First-principles data

crystal; space group; system; theory; remark; surface energy [J m⁻²]
NaBaNdWO6; F-43m; (111) surface; DFT-r2SCAN; perhaps lowered by a distortion; 1.2